DFT results

## baddeleyite-type HfO2, Zr–Zr defect pair (ZrHf–ZrHf), charge -1, spin 1/2, about C1 symmetry, nucleus: Hf with 7 O at 2.04 to 2.26 Å, 3.56 Å from the atom with the most spin
DD-PBE0 on HSE06 geometries results
remark: hardly checked against measurements for such a metal; the isotropic part lacks core polarization
A_iso(¹⁷⁷Hf): 9.10 MHz
dipolar ¹⁷⁷Hf hyperfine coupling constant T (A∥ = a_iso + 2T): -0.32 MHz

## InP, Ag on the In site (AgIn), net spin moment: 2 μB for charge 0, 1 μB for charge -1
DD-r2SCAN results
remark: such barriers missed their lab check, and real ones can be far lower
Marcus-theory energy barrier to electron capture, initial charge 0: 2.23 eV
Eb (Marcus), hole capture, q = -1: 0.21 eV

## reaction Al(hfac)(CH3)2* → Al(hfac)(CH3)* + CH3* on Al/Cu-terminated θ-CuAl2(101), hfac: hexafluoroacetylacetonate
rev-vdW-DF2 results
remark: this method missed its lab check; the barrier may be far too high, as the top wasn't joined to the reactant; no saddle, as the path falls straight to the products
E_max(proposed path) − E(adsorbed reactant): 0.85 eV
barrier along the proposed path, relative to the gas-phase reactant: -0.91 eV

## clean β-Ga2O3(010) slab, Cl atom (in Cl3Hf; bonded to Hf, and to Ga of the surface; one of 2 alike) of reacted HfCl4 (split into Cl3Hf (on Ga and O) and Cl (on Ga)), surface concentration Γ = 0.73 nm⁻²
PBEsol ΔSCF on r2SCAN+rVV10 geometries results
remark: not checked against measurements; the surface is metastable, as it has a lower form; other products may be lower
EB(Cl 2p3/2) − EB(Cl 2p3/2, Cl bonded to Hf in HfCl4 gas): -1.43 eV

## initially bare Al(111), then modified (added Br: 1.2 per nm²), recoil ejection of AlBr from the surface, kick along the outward normal to the group AlBr as a whole, which has 6 Al-Al bonds to the surface and whose Al lies 2.37 Å below the highest atom, 0.83 nm² cell at 0 K
PBEsol on r2SCAN geometries results
remark: the same calculation in r2SCAN missed its lab check on differences between elements' cohesive energies
ΔE for removal of neutral AlBr to infinity (all atoms frozen): 2.64 eV

## Mn at the Σ5 (001) twist boundary in body-centred cubic Mo, substitutional at the most open Mo site, one solute per 0.99 nm²
r2SCAN results
remark: this method missed its lab check
segregation energy relative to a substitutional site in bulk Mo (negative = favorable segregation): -0.20 eV

## Se-site Sc in free-standing 2H-WSe2 single layer
r2SCAN+rVV10 results
remark: such values missed their lab check
E(+1/0) - E_VBM: 0.22 eV
E_CBM - E(+1/0): 1.48 eV
position of the +1/0 defect transition level relative to E_vac: -5.12 eV
E(0/-1) - E_VBM: 1.30 eV
E_CBM - E(0/-1): 0.40 eV
position of the 0/-1 defect transition level relative to E_vac: -4.05 eV

## the aqueous cleavage of the Hf-N bond of Hf(OH)3-NHHf(OH)3 (a cluster model of the oxidised surface of a nitride of Hf) by H3PO4, 3 further explicit waters, etchant at 1 mol/L, a path on which the metal first binds the new group
LC-ωPBE-D3(BJ)/SMD//B3LYP-D4 results
remark: this method missed its lab check; includes the metal's uptake of water; the metal may hold too few waters; forms with a further bridge, which can be much lower, were left out
Gibbs energy change ΔG for forming the prereaction complex from the separated reactants at 25 °C: -186.3 kJ/mol
Gibbs energy of activation Δ‡G for TS1 measured from the isolated reactants (formation of the Hf-O bond, 25 °C): -170.2 kJ/mol
relative free energy ΔG of IM1 at 25 °C (bond still intact, new ligand other than water at the metal centre, separated reactants taken as zero): -219.5 kJ/mol
Gibbs energy at 25 °C of the second transition state, where the hafnium–oxygen bond forms, referenced to infinitely separated reactants: -196.4 kJ/mol
Gibbs energy of the 2nd intermediate with respect to the infinitely separated reactants at 25 °C (bond retained, new group other than water coordinated to the metal): -239.3 kJ/mol